Si: silicon with 1 Ni, 1 P and 2 H added, and 2 Si removed, structure ccda9c
functional: PBEsol
energy from the start: -0.35 eV